Computed values

When B2 FeRh in Pm-3m is calculated with DFT-HSE06, the net magnetic moment μ is 2.3 μ_B/atom. Experiment gives FeRh (Pm-3m) a saturation moment per atom of 1.85 μB (CsCl-type, polycrystal, 52.0 at.% Rh; high-temperature ferromagnetic phase, extrapolated to 0 K, magnetization).
When CoIr3 in I4/mmm (on the lattice of CoPt3) is calculated with DFT (LDA), the net magnetic moment μ is 0.3 μ_B/atom.
We ran DFT-PBEsol on FeGa2Al6 in P-62m and found that its net magnetic moment μ is 0.0 μ_B/atom.
When Al4Co2Sc3 in P-6 (FM spin arrangement) is calculated with DFT-r2SCAN, the net magnetic moment μ is 0.1 μ_B/atom.